InGa2AlAs4 (Amm2), -3% uniaxial strain along [100], other dimensions held by DFT-PBEsol (remark: without LO-TO splitting) → top optical phonon 363 cm-1
AlCu₂Pt (Pmm2, orthorhombic) by PET-OMat-S (machine-learned potential) → shear modulus (Hill average) 57.55 GPa, Young's modulus (Hill average) 153.8 GPa, Poisson's ratio (Hill average) 0.336, longitudinal speed of sound in a polycrystal 4.639 km/s, transverse speed of sound in a polycrystal 2.306 km/s, elastic Debye temperature 324.4 K
BiInY₆O₂ (Fm3̄m, cubic), uniaxial strain ε = +0.5% along [110] by DFT-PBEsol → lowest optical phonon at the zone centre (negative if imaginary) 66.98 cm⁻¹
PtNiAgAl3 (P4mm), on the lattice of PtNiCuAl3 by MACE-MPA-0 (machine-learned potential) → lowest optical phonon at the zone centre (negative if imaginary) 79.42 cm⁻¹